DFT results

compound & system & method & remark & result \\
\hline
non-crystalline HfO$_{2}$ with 6.7 surface OH groups per square nanometer & reaction [C6H5N]H* + Hf(NEtMe)4 → [C6H5N]Hf(NEtMe)3* + HNEtMe (Hf(NEtMe)4 = tetrakis(ethylmethylamido)hafnium) at a full inhibitor layer of aniline (bound by aniline + OH* → C6H6N* + H2O; 4.2 per nm²), less one molecule per cell,, 1.19 nm² cell & r²SCAN+rVV10 & not checked against measurements; one patch of a glass that a learned potential made & transition-state energy (relative to the separated reactants) 0.14 eV; reaction energy (from the separated reactants to the adsorbed products) -0.04 eV; reaction energy (from the separated reactants to the separated products) 0.18 eV \\
bare Cu(111) & reaction [C2H5S]* + Ru(EtCp)2 → EtCp* + [C2H5S]Ru(EtCp) (Ru(EtCp)2 = bis(ethylcyclopentadienyl)ruthenium) at a full inhibitor layer of ethanethiol (bound by EtSH → C2H5S* + ½ H2; 6.1 per nm²), less one molecule per cell,, 1.48 nm² cell & r²SCAN+rVV10 & not checked against measurements; a lower path may exist; from a constrained structure, not a true saddle & transition-state energy (relative to the separated reactants) 3.24 eV; activation barrier (from the adsorbed state) 4.02 eV \\
pristine Mo(110) & reaction GaCl3 → GaCl2* + Cl* at a full inhibitor layer of butanethiol (bound by BuSH → C4H9S* + ½ H2; 5.9 per nm²), 1.54 nm² cell & r²SCAN+rVV10 & not checked against measurements; other bonds change too; the inhibitors move aside, over an unknown barrier; the top may be a constrained point on the way into the layer & transition-state energy (relative to the separated reactants) 1.45 eV \\
amorphous Si3N4 with 4.3 NH2 and 4.3 NH per nm² & reaction N-H* + HfCp2Cl2 → N-Hf(C5H5)2Cl* + HCl (HfCp2Cl2 = dichlorobis(cyclopentadienyl)hafnium) at a full inhibitor layer of acetylacetone (enol) (bound by Hacac + NH2* → C5H7O2* + NH3; 3.4 per nm²), less one molecule per cell,, 1.16 nm² cell & ωB97M-V//r²SCAN+rVV10 & not checked against measurements; from a constrained structure, not a true saddle; its edge-sharing tetrahedra may be unusually reactive; one patch of a glass that a learned potential made; the products lie above the transition state; the slab has a lower form & transition-state energy (relative to the separated reactants) 1.56 eV; shift of the transition-state energy by the inhibitor (inhibited less uninhibited surface, each at its best site) 1.60 eV \\
non-crystalline SiO$_{2}$ with 4.1 surface OH groups per square nanometer & reaction [C2H3O2]* + AlMe2(OiPr) → Me* + [C2H3O2]AlMe(OiPr) (AlMe2(OiPr) = isopropoxodimethylaluminium) at a full inhibitor layer of acetic acid (bound by AcOH + OH* → C2H3O2* + H2O; 3.4 per nm²), 1.45 nm² cell & rev-vdW-DF2//r²SCAN+rVV10 & not checked against measurements; an unconfirmed saddle; one patch of a glass that a learned potential made; the slab has a lower form & transition-state energy (relative to the separated reactants) 0.37 eV; activation barrier (from the adsorbed state) 1.63 eV \\
pristine W(110) & reaction Hf(NEtMe)4 → C12H31HfN4* + H* (by C-H scission; Hf(NEtMe)4 = tetrakis(ethylmethylamido)hafnium) at a full inhibitor layer of acetylacetone (enol) (bound by Hacac → C5H7O2* + ½ H2; 2.7 per nm²), 1.48 nm² cell & r²SCAN+rVV10 & not checked against measurements & transition-state energy (relative to the separated reactants) 1.18 eV; activation barrier (from the adsorbed state) 2.08 eV; shift of the transition-state energy by the inhibitor (inhibited less uninhibited surface, each at its best site) 4.59 eV \\
non-crystalline Al$_{2}$O$_{3}$ with 7.2 surface OH groups per square nanometer & reaction [C8H17S]* + MoO2Cl2 → Cl* + [C8H17S]MoO2Cl at a full inhibitor layer of 1-octanethiol (bound by OctSH + OH* → C8H17S* + H2O; 4.5 per nm²), 1.11 nm² cell & r²SCAN+rVV10 & not checked against measurements; one patch of a glass that a learned potential made; the slab has a lower form; the top may be a constrained point on the way into the layer & transition-state energy (relative to the separated reactants) -0.07 eV \\
wz-CoO(0001) with 5.7 bridging OH nm⁻², as a model of the native oxide on cobalt & reaction HfCl4 → HfCl3* + Cl* at a full inhibitor layer of acetic acid (bound by AcOH + OH* → C2H3O2* + H2O; 5.7 per nm²), less one molecule per cell,, 1.40 nm² cell & HSE06-D3(BJ)//r²SCAN+rVV10 & not checked against measurements; from a constrained structure, not a true saddle & transition-state energy (relative to the separated reactants) -1.92 eV; activation barrier (from the adsorbed state) 0.29 eV; shift of the transition-state energy by the inhibitor (inhibited less uninhibited surface, each at its best site) 1.05 eV \\
bare Ru(0001) & reaction [C6H17N2Si]* + Ru(EtCp)(NC4H4) → EtCp* + [C6H17N2Si]Ru(NC4H4)* (Ru(EtCp)(NC4H4) = (ethylcyclopentadienyl)(pyrrolyl)ruthenium) at a full inhibitor layer of bis(dimethylamino)dimethylsilane (bound by SiMe2(NMe2)2 → SiC6H17N2* + ½ H2; 1.9 per nm²), 1.57 nm² cell & r²SCAN+rVV10 & not checked against measurements; from a constrained structure, not a true saddle & transition-state energy (relative to the separated reactants) 3.53 eV; activation barrier (from the adsorbed state) 4.29 eV \\
clean (100)-oriented TiN surface & reaction [C5H7O2]* + MoCl5 → Cl* + [C5H7O2]MoCl4* at a full inhibitor layer of acetylacetone (enol) (bound by Hacac → C5H7O2* + ½ H2; 3.4 per nm²), 1.78 nm² cell & optB88-vdW//r²SCAN+rVV10 & not checked against measurements; from a constrained structure, not a true saddle & transition-state energy (relative to the separated reactants) 0.23 eV \\
Si(100)-(2×1) with two H per dimer, one on each dimer atom & reaction Si-H* + Hf(MeCp)2Me2 → Si-Hf(MeCp)2Me* + CH4 (Hf(MeCp)2Me2 = dimethylbis(methylcyclopentadienyl)hafnium), 1.18 nm² cell & r²SCAN+rVV10 & this method missed its lab check on barriers & transition-state energy (relative to the separated reactants) 0.45 eV \\